compound & space group & case & theory & remark & result \\
\hline
4H-SiC & - & Nb$_\text{Si}$, 4H polytype, quasi-cubic (k) Si site, charge -1, 2 unpaired electrons, no free-carrier scattering, 1e20 defects/cm³, averaged over directions & PBEsol (partly with r2SCAN force constants) + T-matrix and Boltzmann transport & the same calculation in r2SCAN missed its lab check on dopants that give free carriers; the defect's scattering is probably a little low; leaves out scattering by the defect's spin or reorientation; rough, as its electronic state depends on the k-points; sensitive to a small gap between the defect's levels & reduction in lattice thermal conductivity at 300 K 64 %; 300 K thermal resistivity rise due to defects 4.3 m K/kW \\
the reaction CH3O* → CH3* + O* on Ir(100) & - & - & r2SCAN+rVV10//rev-vdW-DF2 & not checked against measurements & energy of reaction with all species adsorbed separately -0.26 eV \\
pristine Pd(111) & - & ordered monolayer of the phosphonic acid C12H27O3P (R-PO(OH)2 → RPO3H* + ½ H2, R = dodecyl), 4.36 molecules per nm², 2 per cell & optB88-vdW on rev-vdW-DF2 geometries & not checked against measurements; r2SCAN+rVV10's magnetism here may be an artefact; without spin, though the layer may be magnetic & average reaction energy per adsorbate (uncoated surface and gas as reference, negative = favourable) -2.39 eV \\
Si_Al substitutional defect at the coincidence interface between IrAl(110) and O-terminated SiO$_{2}$(0001) (α-quartz) & - & one solute atom per 1.27 nm², matched at 10:6 surface cells, rotated by 0°, SiO2 strained by 1.4% and -0.6% & r2SCAN & not checked against measurements; an idealized interface, with no sites tried inside the SiO2; the partner has distorted; the host has moments that may be an artifact & minimum segregation energy over all sites, relative to a substitutional site in bulk IrAl (negative if bound) -1.39 eV \\
CuAu-I ordered In$_{0.5}$Ga$_{0.5}$As & P$\bar{4}$m2 & (Si$_\text{In}$–H$_\text{i}$) defect complex, In and Ga in alternate (001) planes (the real alloy is mostly random), charge 0, Cs symmetry, local vibrational mode: the highest of 5, mainly a stretch of Si-H & r2SCAN & the neighbours' giving way would lower it by roughly 1% & anharmonic fundamental wavenumber without mode coupling 1848 1/cm; anharmonic v = 0 → 2 transition wavenumber 3611 1/cm; anharmonic fundamental frequency with H replaced by D 1343 1/cm; anharmonicity-corrected H/D isotopic wavenumber ratio 1.376; (ν$_{anh}$ − ν$_{harm}$)/ν$_{harm}$ -4.4 % \\
(101) surface of α-cristobalite SiO$_{2}$ with 4.9 Q³ silanols/nm² & - & band of the Hf-O stretch of OH bonded to Hf (mixed with the motion of the slab's own bonds; the highest in wavenumber of 3 such; one mode per cell) at the reacting site before the step Hf-O-H* + TiCl4 → Hf-O-TiCl3* + HCl (earlier: HfCl4 binds at O-H and loses Cl as HCl, then H2O replaces the grafted group's Cl with OH, releasing HCl (three times)), 1.6 nm² cell & PBEsol & not checked against measurements; less sure, as it couples to atoms that were held & infrared intensity I$_{⊥}$ (per cell, field perpendicular to the surface plane) 85 km/mol \\
O$_{2}$* on CO-precovered Rh(111), 9.9 CO nm⁻² & - & 1.01 nm² cell & rev-vdW-DF2 & - & adsorbate net charge from Bader charge analysis -0.64 e; adsorption-induced work function change -0.04 eV; highest adsorbate normal-mode frequency (harmonic approximation) 763 1/cm \\
cubic BN & F$\bar{4}$3m & (Si$_\text{B}$–V$_\text{N}$) defect complex, in its lowest form at each charge & DD-r2SCAN & not checked against measurements & algebraically smallest eigenvalue of P$_{ij}$, the elastic dipole tensor, in the +1 charge state with E$_{F}$ at the valence-band edge (positive if the crystal expands) -6.7 eV; second-largest principal value of the elastic dipole tensor P$_{ij}$ at q = +1 with the Fermi level at the valence band edge (positive sign for expansion) 15.6 eV; elastic dipole tensor, max. principal value (q = +1, E$_{F}$ at VBM, > 0 for expansion) 19.8 eV \\
monoclinic HfO2 & P21/c & Nb on Hf's site next to interstitial H, charge +1, spin 1/2, about C1 symmetry, nucleus: O with 1 Nb at 2.15 Å and 3 Hf at 2.16 to 2.24 Å, 2.15 Å from the atom with the most spin & r2SCAN on HSE06 geometries & - & ¹⁷O quadrupolar coupling constant C$_{Q}$ 0.99 MHz; spin density integrated over the atom's Voronoi cell 0.022 electrons \\
a Ge vacancy near the interface of HfO2 on Ge(001) & - & 1.8 Å into the Ge from interface 1, the upper (001) face of Ge against HfO2, at a site bonded to 4 Ge & HISS & one site in one model; a metastable level in HSE06; includes a wider rearrangement of the stack; not converged with the cell's size; the same calculation in HSE06 missed its lab check & 0/-1 CTL with respect to the VBM of Ge 0.27 eV; -1/-2 CTL with respect to the VBM of Ge 0.62 eV \\
HfZrO4 & Pc & C on O's site next to La on Zr's site, polar orthorhombic phase, Hf and Zr in alternate (001) planes, charge +1, on the O site with 2 Hf at 2.13 to 2.25 Å and 2 Zr at 2.13 to 2.26 Å, atom: Hf with 6 O at 2.04 to 2.18 Å and 1 C at 2.38 Å, 2.4 Å from the defect & HSE06 ΔSCF on r2SCAN geometries & such values missed their lab check, which had only other elements; the frozen core may make Hf's shifts 10 to 20% too large & binding-energy shift of the Hf 4f photoemission peak from its position in the defect-free material -0.33 eV \\
gaseous W(vtms)(CO)4 & - & name: tetracarbonyl(vinyltrimethylsilane)tungsten & PBE0-D3(BJ)//ωB97X-D3(BJ) & not checked against measurements & vertical IE 7.51 eV; IE_ad (rearranged cation structure) 7.28 eV; vertical EA 0.57 eV; adiabatic electron affinity including structural rearrangement of the anion 1.71 eV; VDE of the rearranged anion 2.38 eV \\
HfSiO4 & I41/amd & Ti on Hf's site next to a vacancy of O, charge +1, spin 1/2, about Cs symmetry, nucleus: O with 1 Si at 1.62 Å, 1 Hf at 2.09 Å and 1 Ti at 2.16 Å, 2.16 Å from the atom with the most spin, mean of 2 alike & HSE06 & - & ¹⁷O principal hyperfine coupling constant (smallest in magnitude) -1.84 MHz; ¹⁷O A-tensor eigenvalue of intermediate magnitude 2.50 MHz; oxygen-17 hyperfine interaction tensor eigenvalue farthest from zero 3.46 MHz; core contribution to the ¹⁷O Fermi contact term 0.14 MHz \\
GaN(10$\bar{1}$0) (clean surface) & - & surface Ga atom (bonded to 3 N, and to Cl of the adsorbate; level with the adsorbate-free surface's top heavy atom; one of 2 alike) beside intact adsorbed AlCl3, coverage 1.01 per nm² & r2SCAN on r2SCAN+rVV10 geometries & at best metastable, as a reacted form is lower & ground-state partial charge on Ga from Bader analysis 1.59 e; Bader charge of Ga with the core hole (hole charge included) 1.89 e \\
amorphous oxide of Ga and Zn in the atomic ratio 1:2 & - & Ga atom (bonded to 4 O; 3.98 Å from the defect) at an O vacancy (charge +2; the missing O was bonded to 4 Zn; nearest metals Zn at 1.9 Å, Zn at 2.1 Å, Zn at 2.4 Å, Zn at 3.0 Å and Zn at 3.3 Å) & LAK on r2SCAN geometries & such values missed their lab check; a learned potential made the glass & NQCC C_Q for Ga-71 -11.3 MHz \\
As vacancy near the pseudomorphic In$_{0.5}$Al$_{0.5}$As/In$_{0.5}$Ga$_{0.5}$As(001) interface & - & 6.6 Å into the In0.5Ga0.5As from interface 1, at a site bonded to 2 Ga + 2 In & HISS & one site in one model; one charge is only metastable; the same calculation in HSE06 missed its lab check & +3/+1 trap level above the In$_{0.5}$Ga$_{0.5}$As valence band edge -0.12 eV; +2/+1 trap level above the In$_{0.5}$Ga$_{0.5}$As valence band edge -0.40 eV; +1/0 trap level above the In$_{0.5}$Ga$_{0.5}$As valence band edge 0.99 eV \\
zinc-blende GaAs & F-43m & Mg on Ga's site next to Si on Ga's site, charge 0, Cs symmetry & HSE06 at r2SCAN's lattice & - & average Si–As bond length (4 bonds of the defect Si, 64-site supercell, single k-point) 2.383 angstrom; average Mg–As bond length (4 bonds of the defect Mg, 64-site supercell, single k-point) 2.535 angstrom \\
amorphous form of Ga$_{2}$O$_{3}$ & - & Ga atom (bonded to 4 O; 3.01 Å from the defect) at an O vacancy holding two H (charge +2; as one H on metal and a hydroxyl; the missing O was bonded to 3 Ga; nearest metals Ga at 1.8 Å, Ga at 1.9 Å, Ga at 2.3 Å, Ga at 3.0 Å and Ga at 3.7 Å) & HSE06 on r2SCAN geometries & such values missed their lab check; a learned potential made the glass & NQCC C_Q for Ga-71 15.0 MHz \\
PF$_{3}$⁻ formation from gaseous Fe(CO)$_{3}$(PF$_{3}$) by electron-induced ion-pair dissociation, leaving Fe(CO)$_{3}$⁺ & - & - & ωB97M-V//ωB97X-D3(BJ) & not checked against measurements; far from the other functionals; a ground state's spin is unsure & 0 K thermochemical limit for the reaction 8.28 eV \\
monoclinic ZrO$_{2}$ & P2$_{1}$/c & (Al$_\text{Zr}$–Ge$_\text{Zr}$) defect complex, charge 0, spin 1/2, about C1 symmetry & DD-PBE0 on HSE06 geometries & a lower, rearranged state exists & net spin magnetization summed over all Al sites -0.01 electrons; net spin magnetization summed over all Ge sites -0.01 electrons; net spin magnetization summed over all O sites 1.02 electrons; net spin magnetization summed over all Zr sites -0.01 electrons \\
extra La atom in ordinary-density amorphous SiO$_{2}$ built by bond switching & - & charge +2, Fermi level at mid-gap, mean over cells' lowest sites & PBEsol on r2SCAN geometries & not checked against measurements; the glass is a bond-switching model & formation energy in the La-rich limit (bulk La reference) -0.31 eV; dissolution energy with respect to a free La atom -5.05 eV \\
bare TiN(100) & - & surface Ti atom (bonded to H and 5 N; level with the adsorbate-free surface's top heavy atom) beside the adsorbed product of the step H2O → OH* + H* (H2O dissociates at a bond to H), coverage 0.86 per nm² & r2SCAN ΔSCF on r2SCAN+rVV10 geometries & its lab check passed, but had no case like this; its calibration, in a metal, may not carry over; the product may have lower forms & BE(Ti 2p3/2) relative to the Fermi edge with single-line experimental calibration 454.98 eV \\
In dangling bond (back-bonded to two As and one O) near the Al$_{2}$O$_{3}$/In-terminated InAs(001) interface & - & 0.7 Å into the InAs from interface 2, the lower cation-terminated (001) face of InAs against Al2O3, total charge 0, reaction: In• + H2 → In-H + H & LC-ωPBE & one path at one site in one model; not checked against measurements & reaction energy for infinitely separated reactants and products 1.73 eV \\
the reaction AlCl3* → AlCl2* + Cl* on Al/Ni-terminated NiAl(110) precovered with 1.2 iPr-amd per nm² & - & 1.64 nm² cell, iPr-amd: N,N'-diisopropylacetamidinate & optB88-vdW//rev-vdW-DF2 & the same calculation in rev-vdW-DF2 missed its lab check on clean surfaces' barriers; the barrier may be too high, as the path starts above the reactants' lowest state & E$_{a}$ from the adsorbed reactant 0.42 eV; transition-state energy relative to the gas-phase reactant -1.19 eV \\
amorphous In-Ga-Zn oxide (In:Ga:Zn = 1:3:2) & - & O atom (bonded to 1 In, 1 Ga and 1 Zn; 3.72 Å from the defect) at interstitial H (charge -1; as H on metal; nearest metals Ga at 1.8 Å, In at 2.1 Å, Ga at 2.5 Å, Zn at 2.6 Å and Ga at 2.6 Å) & HSE06 on r2SCAN geometries & such values missed their lab check; a learned potential made the glass; usually not the lowest form at this charge & nuclear quadrupole coupling constant C_Q of ¹⁷O 4.17 MHz \\
cubic InP & F$\bar{4}$3m & (Mg$_\text{In}$–Si$_\text{In}$) defect complex, charge 0, Cs symmetry, local vibrational mode: the 2nd highest of 12 found about its light atoms & PBEsol at r2SCAN's lattice & further local modes may be missing & ω$_{harm}$ (64-site cell, 1 k-point) 399 1/cm \\
crystalline LaCl$_{3}$ & P63/m & etch reaction LaCl3(s) + 2 H(Me2amd)(g) → LaCl(Me2amd)2(g) + 2 HCl(g) (Me2amd = N,N'-dimethylacetamidinate) & r2SCAN+rVV10 & - & total reaction energy per atom removed 4.26 eV \\
the reaction Al(C2H5)2(EtCp)* → Al(C2H5)(EtCp)* + C2H5* on Al/Co-terminated CoAl(110) & - & - & harmonic transition-state theory on rev-vdW-DF2 & this method missed its lab check on barriers; an adsorbate's ring lies on the surface, and has nearly left its metal & log10 k$_{fwd}$ (s⁻¹) at 200 °C 12.5; log10 k$_{fwd}$ (s⁻¹) at 300 °C 12.5; log10 k$_{fwd}$ (s⁻¹) at 400 °C 12.5 \\
the reaction HI* → H* + I* on Ru(0001) precovered with 9.8 CO per nm² & - & 1.02 nm² cell & RPBE//rev-vdW-DF2 & the clean surface's value is doubtful; the saddle is mainly another motion than the bond's breaking & transition-state destabilization relative to the clean surface, both energies referenced to the gas (positive = less stable) 0.79 eV \\
Si-rich a-SiN:H with 13 at.% H (Si$_{52}$N$_{56}$H$_{16}$ model) & - & reaction Si-Si + HCl → Si-Cl + H-Si of one molecule with one Si-Si bond, at one 2.43 Å bond picked for a low transition state, with the attacked Si bonded to 3 N and 1 Si, and the leaving Si to 1 H, 2 N and 1 Si at angles of 106°, 110° and 117° to the bond & transition-state theory on r2SCAN+rVV10 & not checked against measurements; the glass is a bond-switching model; the highest of 2 saddles; the attacked bond doesn't fully break; a higher saddle may lie on the way; no tunnelling or back reaction & log10 prefactor (s⁻¹, incl. ZPE term, 25 °C) 13.6; common logarithm of the rate constant in s⁻¹ at T = 400 °C, given a molecule neighboring the bond 3.8; log10(r/s⁻¹) for the per-bond rate r at 400 °C and an equilibrium gas pressure of 1 bar -0.3; log10 prefactor (s⁻¹, incl. ZPE term, 400 °C) 13.1; common logarithm of the rate constant in s⁻¹ at T = 900 °C, given a molecule neighboring the bond 7.6; log10(r/s⁻¹) for the per-bond rate r at 900 °C and an equilibrium gas pressure of 1 bar 2.3 \\
(2×1)-reconstructed Si(100) surface with each dimer atom capped by a single Cl & - & etch step (*Si)2(*SiCl)SiCl + HCl(g) → (*Si)2SiCl2 + *SiHCl (HCl breaking the Si-Si dimer bond; doped with As; As in place of a subsurface Si, two bonds from the site), 1.18 nm² cell & HSE06-D3(BJ)//r2SCAN+rVV10 & not checked against measurements; a state is metallic, and so sensitive to the k-mesh; its electronic state is in doubt & pre-reaction adsorption energy (negative = favorable) -0.17 eV \\
4H-SiC (P63mc) with S on 6.25% of the C sites (3.0×10²¹ cm⁻³) & - & periodic array of neutral dopants, site beside 4 Si (hexagonal), at the undoped r2SCAN lattice, site symmetry 3m, no spin-orbit coupling & HSE06 on r2SCAN geometries & not checked against measurements; the structure may be peculiar to so small a cell; another form is close in energy, and other methods may prefer it & calculated VBM-referenced mean energy of the in-gap impurity band (IB) 1.43 eV; calculated E$_{min}$ − E$_{VBM}$ for the impurity band in the gap 0.28 eV; calculated energy above the VBM of the top of the impurity band in the bandgap 2.04 eV; degree of filling of the impurity band in the forbidden gap 100 %; in-gap IB weight on S 8 %; contribution from the neighbours of S to the impurity band in the band gap 39 % \\